Calculated properties

* the reaction Ni(acac)2* → Ni(CH3C(O)CHC(CH2)O)(acac)* + H* on Ni/Si-terminated NiSi(111) precovered with 1.3 acac per nm², 1.54 nm² cell, acac: acetylacetonate: RPBE//rev-vdW-DF2 (remark: it binds differently on the clean surface) transition-state energy relative to that on the clean surface, both referenced to the gas phase 1.47 eV
* amorphous In-Zn oxide (In:Zn = 5:1), In atom (bonded to 6 O and 1 H; to 6 O without the defect; 1.98 Å from the defect) at interstitial H (charge -1; as H on metal; nearest metals In at 1.9 Å, In at 2.0 Å, In at 2.9 Å, Zn at 3.1 Å and Zn at 3.4 Å): r²SCAN (remark: not checked against measurements; a learned potential made the glass; usually not the lowest form at this charge; without the cell's charged background, about 0.2 eV higher per unit of positive charge; with the core hole its sign may differ) initial-state contribution to the In 1s binding energy shift from the average over In atoms in the defect-free film 0.47 eV, initial-state In 1s core-level binding energy shift relative to the same atom in the defect-free structure 0.46 eV
* cubic gallium(III) arsenide, Ga-on-As antisite defect adjacent to Zn incorporated on the Ga sublattice, charge 0, spin 1/2, about Cs symmetry, nucleus: Zn with 3 As at 2.39 to 2.40 Å, part of the defect, 3.13 Å from the atom with the most spin: r2SCAN on HSE06 geometries (remark: probably depends on the cell's size; the isotropic part lacks core polarization) isotropic hyperfine coupling constant of ⁶⁷Zn -2.24 MHz, ⁶⁷Zn anisotropic hyperfine constant b (A∥ = a + 2b) -0.36 MHz
* monoclinic hafnia, Rh interstitial, most stable geometry for each charge state: r²SCAN (remark: not checked against measurements) ΔV_rel (q = +1, EF = EV) 10.6 Å^3, relaxation volume for q = +1, EF at the CBM 11.4 Å^3, gradient of formation energy against tensile biaxial strain, (001) plane, charge +1, p-type limit (EF at VBM) -215 meV/%, rate of change of formation energy with axial tensile strain, stress applied along [100] only, charge +1, electron chemical potential at the valence band maximum -127 meV/%
* tetragonal Al3Ru2 [I4/mmm], W diffusion by exchange with a vacancy, substitutional on the Ru site, paired with V_Ru: RPBE on r2SCAN geometries (remark: not checked against measurements) solute–vacancy binding energy (positive = attractive) 0.24 eV
* alpha-aluminum oxide, Ca incorporated on the Al sublattice adjacent to Zr incorporated on the Al sublattice, net charge 0 e: r²SCAN (remark: such values missed their lab check) initial-state O 1s BE shift vs. the perfect crystal (avg. of 3 atoms, 1.6 Å from defect center) -0.14 eV, initial-state O 1s BE shift vs. the perfect crystal (avg. of 3 atoms, 2.8 Å from defect center) -0.84 eV, initial-state O 1s BE shift vs. the perfect crystal (avg. of 3 atoms, 3.0 Å from defect center) 0.35 eV, initial-state O 1s BE shift vs. the perfect crystal (avg. of 2 atoms, 4.6 Å from defect center) -0.32 eV
* the reaction CH3NC(CH3)O* + O* → CH3C(O)NCH2* + OH* on Co(0001): RPBE//rev-vdW-DF2 activation energy relative to the separately adsorbed reactants 1.39 eV
* a-InGaZnO (In:Ga:Zn = 5:1:3), O atom (bonded to 3 In and 1 Zn; 3.28 Å from the defect) at an O vacancy holding one H (charge +1; as H on metal; the missing O was bonded to 2 In and 2 Zn; nearest metals Zn at 1.8 Å, In at 2.2 Å, In at 2.2 Å, Zn at 2.9 Å and Zn at 3.5 Å): r²SCAN (remark: such values missed their lab check; a learned potential made the glass) ¹⁷O NMR quadrupolar coupling parameter C_Q 3.07 MHz, asymmetry parameter η of the electric field gradient tensor 0.37